DFT results

Crystal	Case	Method	Remark	Result
amorphous In-Ga-Zn oxide (In:Ga:Zn = 1:2:1)	Ga atom (bonded to 5 O; 2.89 Å from the defect) at interstitial H (charge +1; as a hydroxyl; nearest metals Ga at 2.5 Å, Ga at 2.5 Å, In at 2.6 Å, Ga at 2.9 Å and Ga at 3.3 Å)	DFT (r2SCAN)	such values missed their lab check; a learned potential made the glass	quadrupole coupling C_Q of ⁷¹Ga -32.8 MHz; field-gradient asymmetry η 0.46
P21/c monoclinic phase of ZrO2 with In dopants on 3.12% of cation sites and Nb co-dopants on 3.12%	fully relaxed, single Zr30InNbO64 SQS	DFT (PBEsol)	not checked against measurements	shortest edge of the pseudocubic cell 5.124 Å; middle edge of the pseudocubic cell 5.207 Å; longest edge of the pseudocubic cell 5.294 Å
hydroxyl-terminated α-Al2O3(0001) at a bridging OH coverage of 15.3 nm⁻²	surface O atom (bonded to 2 Al, and to Si of the adsorbate; accepting an H bond from O; 0.2 Å above the adsorbate-free surface's top heavy atom) beside the adsorbed product of the step O-SiMe2(NMe2)* + H2O → O-SiMe2(OH)* + HNMe2 (earlier: SiMe2(NMe2)2 binds at O-H and loses NMe2 as HNMe2), at a coverage of 0.73/nm²	r2SCAN ΔSCF on r2SCAN+rVV10 geometries	its lab check passed, but had no case like this; the product may have lower forms	core-level O 1s binding energy (from the vacuum level of the adsorbate-free surface, calibrated to one measured line) 535.00 eV; core-level O 1s binding-energy shift (relative to the substrate's own line) 0.76 eV; initial-state part of the O 1s shift (relative to the substrate's own line) 0.47 eV; final-state (screening) part of the O 1s shift (relative to the substrate's own line) 0.29 eV
non-crystalline Ga-Zn oxide of metal composition Ga:Zn = 1:2	14 O atoms (those within 4 Å of the defect) at an O vacancy (charge +2; the missing O was bonded to 4 Zn; nearest metals Zn at 2.2 Å, Zn at 2.6 Å, Zn at 3.0 Å, Ga at 3.1 Å and Zn at 3.2 Å)	DFT (r2SCAN)	not checked against measurements; a learned potential made the glass; without the cell's charged background, about 0.2 eV higher per unit of positive charge	mean initial-state O 1s binding-energy shift (relative to the same atoms without the defect) 0.03 eV